Calculated properties

clean molybdenum (110) surface, MoCl5 adsorbed on a full inhibitor layer of 1,2,4-triazole (bound by triazole → C2H3N3*; 2.6 per nm²), less one molecule per cell,, 1.54 nm² cell; transition-state theory on rev-vdW-DF2//r2SCAN+rVV10 (remark: not checked against measurements; with estimated vibrations); Arrhenius parameter E_a of molecular desorption at 400 °C: 6.42 eV; log10 of the molecular desorption rate constant in s⁻¹ at 250 °C: -43.9; log10 of the molecular desorption rate constant in s⁻¹ at 400 °C: -30.0; log10 of the molecular desorption rate constant in s⁻¹ at 550 °C: -21.3